Calculated properties

Mg2In2S2Se3 in P-3m1 by LDA → me* 0.12 m₀
Rh2In2Sn in P-3m1 by PET-OMat-S (machine-learned potential) → volume per atom 19.8 Å³/atom
CsRbBr2 in P4/mmm by PBEsol → volume per atom 36.1 Å³/atom
NaLiO in Cmmm by HSE06 → frequency of the highest optical mode at Γ in the computed cell 632.4 cm⁻¹